DFT results

DFT (r2SCAN) predicts that intermetallic ScTiCu₄(100) surface in #123 (terminated by a half-occupied layer of ScCu₂, with TiCu₂ beneath) has a tensile surface stress τ averaged over in-plane directions of 1.2 N/m.

DFT (r2SCAN) predicts that intermetallic YPd₂Al(101̄1) surface in #194 (Y-terminated, with Pd beneath) has a vacuum work function of 3.1 eV.

r2SCAN with HSE06 band edges predicts that Ni on Mg's site in Mg2CdS3 in Fdd2 (site 8a at 0 0 0, in the growth that favours it most) (remark: further charges may be stable) has a defect formation energy of the +3 charge state for EF at the valence band edge of 0.53 eV, a defect formation energy of the +2 charge state for EF at the valence band edge of 0.25 eV, a defect formation energy of the +1 charge state for EF at the valence band edge of -0.31 eV, a defect formation energy of the 0 charge state for EF at the valence band edge of 0.56 eV, a defect formation energy of the -1 charge state for EF at the valence band edge of 3.56 eV and a defect formation energy of the -2 charge state for EF at the valence band edge of 8.03 eV.

DFT (r2SCAN) gives an yttrium-on-germanium substitution in alpha-quartz germanium dioxide in #152 (remark: Y_Ge can rearrange into a lower defect) a (0/-) CTL above the VBM of 0.97 eV.